B atom dissolved interstitially in amorphous ZrB<sub>2</sub>, inserted into the largest voids, then relaxed, average over sites by PBEsol on r2SCAN geometries (remark: the same calculation in r2SCAN missed its lab check; a learned potential made the glass; single hops understate the barrier to diffusion) => minimum migration energy for one hop 1.28 eV, saddle-point energy of the lowest-barrier hop relative to bulk B 0.74 eV
otherwise H-terminated AlN(0001)-(2×2) with N adatoms, reaction OH* + H* → H2O(g) (recombinative desorption) at an adatom and the nearest rest atom (N-H and Al-OH), in-plane supercell area 1.00 nm² by r2SCAN+rVV10 (remark: not checked against measurements; other bonds change too) => energy of reaction to the separated products 4.33 eV, E<sub>rxn</sub>, adsorbed final state, no desorption 1.67 eV, energy of desorption of the gaseous product 2.66 eV
baddeleyite-type hafnium(IV) oxide, (V<sub>O</sub>–Ti<sub>Hf</sub>) defect complex, O sublattice position coordinated by 3 Hf atoms, mean separation 2.08 Å, total spin magnetization 0 μB (charge state +2), 1 μB (charge state +1) by hybrid DFT (HSE06) => mass-weighted lattice relaxation ΔQ between the +2 and +1 charge states 1.75 amu^½ Å, largest atom displacement on changing charge state, +2/+1 0.12 Å
In-Ga-Zn oxide (amorphous, 1:1:2 metal atomic ratio), O atom (bonded to 1 In, 1 Ga and 2 Zn; 3.09 Å from the defect) at interstitial H (charge +1; as a hydroxyl; nearest metals Ga at 2.4 Å, Zn at 2.5 Å, Ga at 2.7 Å, Zn at 2.8 Å and In at 2.9 Å) by HSE06 on r2SCAN geometries (remark: such values missed their lab check; a learned potential made the glass) => ¹⁷O QCC (C_Q) 3.05 MHz